First-principles data

With r2SCAN+D3(BJ), we obtain for the neutral point defect In_{i} in In4PAs3 in Cmm2, No. 35 (32-atom cell, from the pure elements) (remark: doubtful: it includes the strain energy of another functional's geometry) a ΔEf of 2.5 eV.